According to DFT (PBEsol), TaGeSi in P4/nmm has a resistivity from phonons at 300 K (in the basal plane) of 9.345 μΩ cm, a resistivity from phonons at 300 K (along c) of 13.35 μΩ cm, an electron-phonon coupling constant λ of 0.274 and an electrons' mean free path at 300 K of 13.39 nm. When TaGeSi (P6222) is measured, the resistivity is 60 μΩ cm (298 K).
According to PET-OMAD-S (machine-learned potential), PbMgSeTe in R3m (remark: without LO-TO splitting) has a highest zone-center phonon of 198 cm⁻¹.
At the DFT (PBEsol) level, TiWPtCu in P4mm shows a resistivity times mean free path, ρλ (in the basal plane) of 8.636 10⁻¹⁶ Ω m² and a resistivity times mean free path, ρλ (along c) of 16.72 10⁻¹⁶ Ω m².
At the r2SCAN meta-GGA level, B11 TiAg (remark: doubtful) shows a mean Fermi velocity of 4.115 10⁵ m/s.